Calculated properties

InAsO2 (space group R-3m, rhombohedral), fixed InScO2 cell / HSE06 hybrid DFT / computed band gap 0.0 eV
AgZn3InS5 (space group P1) / r2SCAN0 / computed band gap 3.4 eV